DFT results

We ran r²SCAN+U on YNiF6 (P-1) and found that its Θ_CW is 0.43 K.

We ran r²SCAN on Mg3Pd3Ga2 (Cmcm, #63) and found that its number of 4d electrons per palladium atom in filled states is 9.5, its mean energy of the filled palladium 4d states measured from the Fermi level is -3.46 eV, its number of 4s electrons per gallium atom in filled states is 1.4, its mean energy of the filled gallium 4s states measured from the Fermi level is -6.59 eV, its number of 4p electrons per gallium atom in filled states is 2.7 and its mean energy of the filled gallium 4p states measured from the Fermi level is -3.15 eV.